[DFT-r2SCAN] trigonal BaHfN₂O₈ (space group P-3m1, No. 164): effective mass of electrons = 0.73 m₀
[mTASK] hexagonal carbon dioxide (space group P6₂22, No. 180): effective mass of electrons = 0.90 m₀
[DFT-HSE06] hexagonal lithium aluminium oxide (space group P6₃/mmc, No. 194): effective mass of electrons = 0.50 m₀
[LAK] rhombohedral Y₄Ti₃O₁₂ (space group R-3, No. 148): effective mass of electrons = 1.81 m₀
[rVV10] triclinic C₇H₆FN₃O₄S₂ (space group P1, No. 1) (remark: doubtful): effective mass of electrons = 5.27 m₀
[AK13] trigonal ZrTiSnS₆ (space group P3m1, No. 156) (remark: doubtful): effective mass of electrons = 0.70 m₀
[TASK] C14H12N2O4 (space group P-1), at 1.5 GPa (remark: doubtful: the cell's symmetry or starting geometry may have kept it from a lower structure): effective mass of electrons = 2.88 m₀
[HSEsol] BeMg3S4 (space group P-43m): effective mass of electrons = 0.41 m₀
[DFT-r2SCAN] Ac2Sc4O8IBr (space group I4/mmm): effective mass of electrons = 0.83 m₀
[r2SCAN+rVV10] monoclinic CoAsO₄ (space group P2/m, No. 10): effective mass of electrons = 1.06 m₀
[r2SCAN+D3(BJ)] oxammite (C₂H₁₀N₂O₅), at 8 GPa: effective mass of electrons = 1.48 m₀
[DFT-r2SCAN] monoclinic Cu₂ZnGa₂S₅ (space group Cm, No. 8), (010)-plane biaxial strain: +1.2%: effective mass of electrons = 0.17 m₀